{"compound": "IrSb", "space_group": "P63/mmc", "system": "(11-20) surface", "method": "PBEsol", "vacuum work function [eV]": 4.92}
{"compound": "HgCdAs4", "space_group": "Pc", "method": "HSE06", "calculated bandgap [eV]": 1.27}
{"compound": "LiMg6CoTa4O18", "space_group": "P3", "method": "r2SCAN+rVV10", "incompressibility [GPa]": 174}
{"compound": "Ni3GaTe2", "space_group": "R3m", "method": "r2SCAN+rVV10", "incompressibility [GPa]": 56}